Calculated properties

1. potassium tetrachloroferrate(III) (KFeCl4) (I-4), transition: Curie: r²SCAN+U fit to orders, Monte Carlo Curie temperature T_C by total-energy mapping 2 K